DFT results

Crystal; System; Functional; Remark; ε(+1/-1) − E_VBM, a-HfO2 [eV]
V_O with added F near the a-HfO2/a-SiO2 interface; 5.5 Å into the amorphous SiO2 from interface 1; HSE06; "one site in one model; this method missed its lab check"; 4.08